First-principles data

* MgSr2Ba [C2/m], Cd dopant on a Mg site (Cd_{Mg}), sublattice concentration 1/8: HSEsol density of states N(E) averaged over approximately E_F ± 0.4 eV 0.915 states/eV per atom
* SnAu5Y6 [Cmmm]: HISS density of states N(E) averaged over approximately E_F ± 0.4 eV 0.447 states/eV per atom
* Al9CuMoW [P312], Sn dopant on an Al site (Sn_{Al}) (site 4 of 4), sublattice concentration 1/27: r²SCAN+D3(BJ) density of states N(E) averaged over approximately E_F ± 0.4 eV 0.430 states/eV per atom
* cubic perovskite BaNbO3 [Pm-3m], Hf substituting for Nb, 1 in 8: vdW-DF density of states N(E) averaged over approximately E_F ± 0.4 eV 0.276 states/eV per atom
* SmC3O6H3 [R3m], neutral O self-interstitial (O_{i}), 26 atoms/cell: v2-sregTM density of states N(E) averaged over approximately E_F ± 0.4 eV 0.162 states/eV per atom, spin polarisation near the Fermi level 95.18 %, net spin magnetisation per cell 10 μB, maximum spin magnetic moment on a single atom 4.896 μB
* Ni8Co3Fe [P-31m], Cu dopant on a Ni site (Cu_{Ni}) (next to 3 Fe and 9 Ni), sublattice concentration 1/24: r2SCAN density of states N(E) averaged over approximately E_F ± 0.4 eV 0.916 states/eV per atom, spin polarisation near the Fermi level -66.90 %, net spin magnetisation per cell 41.19 μB, maximum spin magnetic moment on a single atom 3.110 μB
* Bi2Te3-type In2Te3 [R-3m], Ge substituting for Te (6-fold site), 1 in 21: BEEF-vdW density of states N(E) averaged over approximately E_F ± 0.4 eV 0.496 states/eV per atom
* PtMgTe [F-43m]: mTASK density of states N(E) averaged over approximately E_F ± 0.4 eV 0.111 states/eV per atom
* D03 GaFe3, Sn dopant on a Ga site (Sn_{Ga}), 25% Sn-doped: PBEsol density of states N(E) averaged over approximately E_F ± 0.4 eV 0.939 states/eV per atom, spin polarisation near the Fermi level -27.61 %, net spin magnetisation per cell 23.58 μB, maximum spin magnetic moment on a single atom 2.504 μB
* CuBa2TeO6 [I4/mmm], Nb dopant on a Te site (Nb_{Te}), sublattice concentration 1/4: PBEsol density of states N(E) averaged over approximately E_F ± 0.4 eV 0.283 states/eV per atom, net spin magnetisation per cell 4.926 μB, maximum spin magnetic moment on a single atom 0.713 μB
* PtGe2 [Pnnm], (110) surface, 16.9 Å film: r²SCAN+SOC density of states N(E) averaged over approximately E_F ± 0.4 eV 0.328 states/eV per atom
* Fe2O3 [R-3c], Sb substituting for Fe, 1 in 16: r2SCAN (remark: doubtful) density of states N(E) averaged over approximately E_F ± 0.4 eV 0.325 states/eV per atom, spin polarisation near the Fermi level -97.22 %, net spin magnetisation per cell 73 μB, maximum spin magnetic moment on a single atom 4.039 μB